Calculated properties

orthorhombic BaNiP2 (space group Cmcm, orthorhombic)
functional: r2SCAN meta-GGA
crystal density: 3.42 g cm⁻³
energy above the lowest-energy combination of other phases: 190 meV/atom
cohesive energy Ec: 4.12 eV atom⁻¹